Calculations on the nitrogen–germanium complex (N(O)–Ge(La)) in A-type lanthanum sesquioxide (charge +1, spin 1/2, on the O site with 4 La at a mean 2.39 Å, about C1 symmetry, nucleus: La with 6 O at 2.33 to 2.64 Å and 1 N at 3.26 Å, 3.26 Å from the atom with the most spin) with PBEsol on HSE06 geometries (remark: this charge is never the stable one; the isotropic part lacks core polarization) yield an isotropic ¹³⁹La hyperfine coupling a of -6.85 MHz and an axial ¹³⁹La hyperfine coupling b (A∥ = a + 2b) of 0.69 MHz.